Computed values

| crystal | symmetry | theory | result |
|---|---|---|---|
| CuO₃Pd | Cmmm, no. 65 | r2SCAN+U | calculated minimum direct band gap 0.63 eV |
| MgNiO2 | R-3m | r2SCAN+U | number of 3d electrons per nickel atom in filled states 8.2; normalized first moment of the occupied Ni 3d projected density of states about the VBM -2.58 eV; number of 2p electrons per oxygen atom in filled states 5.4; normalized first moment of the occupied O 2p projected density of states about the VBM -2.80 eV |
| C₁₄H₄Cl₂N₂O₆ | P2₁/c, no. 14 | r2SCAN+rVV10 | nearest-neighbour C–H distance 1.08 angstrom; nearest-neighbour O–N distance 1.21 angstrom; nearest-neighbour C–O distance 1.22 angstrom; C–C nearest-neighbor distance 1.38 angstrom; nearest-neighbour C–Cl distance 1.72 angstrom |
| Ir₂O₆Y | P3̄1m, no. 162 | DFT-r2SCAN | shear modulus μ 56.3 GPa; Young's modulus E 152 GPa; Poisson's ratio ν 0.35; crystal density 8.43 g/cm^3; bulk modulus 156 GPa; universal anisotropy 0.70 |